At the rev-vdW-DF2 level, an ordered monolayer of the carboxylic acid C13H26O2 (R-COOH → RCOO* + ½ H2, R = dodecyl) on adsorbate-free RuAl(110) (3.99 × 10¹⁴ molecules/cm², 1 per cell) (remark: not checked against measurements; r2SCAN+rVV10's magnetism here may be an artefact) shows an energy change per molecule on reaction of the gas with the uncoated surface (negative if energy is released) of -2.25 eV, a monolayer formation energy per unit area from the uncoated surface and the gas (negative if favourable) of -9.0 eV/nm² and a work function of the bare surface of 4.95 eV. According to rev-vdW-DF2, an ordered monolayer of the alkyne C14H26 (R-C≡CH → RCC* + ½ H2, R = dodecyl) on clean tantalum (110) surface (5.21 × 10¹⁴ molecules/cm², 2 per cell) (remark: not checked against measurements) has an energy change per molecule on reaction of the gas with the uncoated surface (negative if energy is released) of -4.75 eV, a monolayer formation energy per unit area from the uncoated surface and the gas (negative if favourable) of -24.8 eV/nm² and a work function of the bare surface of 5.02 eV. According to r²SCAN+rVV10 on rev-vdW-DF2 geometries, an ordered monolayer of the alcohol C10H5F17O (R-OH → RO* + H*, R = 1H,1H,2H,2H-perfluorodecyl, H* on a surface anion) on pristine m-ZrO₂(-111) (3.38 × 10¹⁴ molecules/cm², 3 per cell) (remark: not checked against measurements; protons moved, so the layer isn't quite the equation's product) has an energy change per molecule on reaction of the gas with the uncoated surface (negative if energy is released) of -2.28 eV. According to optB88-vdW on rev-vdW-DF2 geometries, an ordered monolayer of the alcohol C18H38O (R-OH → RO* + H*, R = octadecyl, H* on a surface anion) on bare α-Al2O3(1-102) (4.11 molecules per nm², 1 per cell) (remark: not checked against measurements) has an energy change per molecule on reaction of the gas with the uncoated surface (negative if energy is released) of -4.00 eV. According to r²SCAN+rVV10 on rev-vdW-DF2 geometries, an ordered monolayer of the phosphonic acid C12H11O3P (R-PO(OH)2 → RPO3H* + ½ H2, R = biphenyl-4-yl) on clean iridium (111) surface (4.49 × 10¹⁴ molecules/cm², 2 per cell) (remark: not checked against measurements; a thicker slab probably binds a little more strongly) has an energy change per molecule on reaction of the gas with the uncoated surface (negative if energy is released) of -2.18 eV. At the rev-vdW-DF2 level, an ordered monolayer of the carboxylic acid C12H22O2 (R-COOH → RCOO* + ½ H2, R = undec-10-enyl) on clean silver (111) surface (5.56 × 10¹⁴ molecules/cm², 2 per cell) (remark: not checked against measurements) shows an energy change per molecule on reaction of the gas with the uncoated surface (negative if energy is released) of -1.11 eV, a monolayer formation energy per unit area from the uncoated surface and the gas (negative if favourable) of -6.1 eV/nm² and a work function of the bare surface of 4.77 eV. At the BEEF-vdW on rev-vdW-DF2 geometries level, an ordered monolayer of the sulfonic acid C8H18O3S (R-SO3H → RSO3* + ½ H2, R = octyl) on bare Al(111) (3.63 molecules per nm², 1 per cell) (remark: not checked against measurements; a thicker slab binds a little more weakly) shows an energy change per molecule on reaction of the gas with the uncoated surface (negative if energy is released) of -2.59 eV. According to BEEF-vdW on rev-vdW-DF2 geometries, an ordered monolayer of the carboxylic acid C12H22O2 (R-COOH → RCOO* + H*, R = undec-10-enyl, H* on a surface anion) on bare GaN(10-10) (3.04 molecules per nm², 1 per cell) (remark: not checked against measurements) has an energy change per molecule on reaction of the gas with the uncoated surface (negative if energy is released) of -3.85 eV. At the BEEF-vdW on rev-vdW-DF2 geometries level, an ordered monolayer of the phosphonic acid C18H39O3P (R-PO(OH)2 → RPO3H* + H*, R = octadecyl, H* on a surface anion) on adsorbate-free RuO₂(110) (3.4 × 10¹⁴ molecules/cm², 2 per cell) (remark: not checked against measurements; r2SCAN+rVV10's magnetism here may be an artefact; a proton has passed between the heads, so the equation gives their average form; without spin, though the layer may be magnetic) shows an energy change per molecule on reaction of the gas with the uncoated surface (negative if energy is released) of -3.50 eV. At the optB88-vdW on rev-vdW-DF2 geometries level, an ordered monolayer of the phosphonic acid C11H23O3P (R-PO(OH)2 → RPO3H* + ½ H2, R = undec-10-enyl) on bare Ni(111) (4.81 molecules per nm², 1 per cell) (remark: not checked against measurements) shows an energy change per molecule on reaction of the gas with the uncoated surface (negative if energy is released) of -2.77 eV. According to rev-vdW-DF2, an ordered monolayer of the phosphonic acid C6H7O3P (R-PO(OH)2 → RPO3H* + H*, R = phenyl, H* on a surface anion) on bare Ga₂O₃(010) in its β phase (1.46 × 10¹⁴ molecules/cm², 1 per cell) (remark: not checked against measurements; the uncoated surface has a lower, rebuilt form; protons moved, so the layer isn't quite the equation's product) has an energy change per molecule on reaction of the gas with the uncoated surface (negative if energy is released) of -4.44 eV and a monolayer formation energy per unit area from the uncoated surface and the gas (negative if favourable) of -6.5 eV/nm². According to rev-vdW-DF2, an ordered monolayer of the carboxylic acid C12H25NO2 (R-COOH → RCOO* + ½ H2, R = 11-aminoundecyl) on bare Rh(111) (5.36 molecules per nm², 1 per cell) (remark: not checked against measurements) has an energy change per molecule on reaction of the gas with the uncoated surface (negative if energy is released) of -1.75 eV, a monolayer formation energy per unit area from the uncoated surface and the gas (negative if favourable) of -9.4 eV/nm² and a work function of the bare surface of 5.46 eV. According to r²SCAN+rVV10 on rev-vdW-DF2 geometries, an ordered monolayer of the phosphonic acid C4H11O3P (R-PO(OH)2 → RPO3H* + H*, R = butyl, H* on a surface anion) on bare rutile TiO₂(110) (2.61 × 10¹⁴ molecules/cm², 1 per cell) (remark: not checked against measurements; sensitive to the slab's thickness) has an energy change per molecule on reaction of the gas with the uncoated surface (negative if energy is released) of -3.17 eV. At the optB88-vdW on rev-vdW-DF2 geometries level, an ordered monolayer of the alcohol C12H26O (R-OH → RO* + ½ H2, R = dodecyl) on clean cobalt (0001) surface (3.81 × 10¹⁴ molecules/cm², 1 per cell) (remark: not checked against measurements) shows an energy change per molecule on reaction of the gas with the uncoated surface (negative if energy is released) of -2.14 eV.